crystal; symmetry; system; method; result; measured
Rb2KCrF6; Fm-3m; on the lattice of Rb2AgCrF6; r²SCAN; largest single-site spin moment (m_max) 2.848 μ_B; -
rutile F₂Ni; P4₂/mnm; +2.4% (001) biaxial strain, out-of-plane dimension fixed; PBEsol; "largest single-site spin moment (m_max) 1.626 μ_B; average in-plane normal stress (+ tensile, − compressive) 5.532 GPa"; unstrained F2Ni (rutile, P42/mnm): ordered moment 2 μB (for Ni)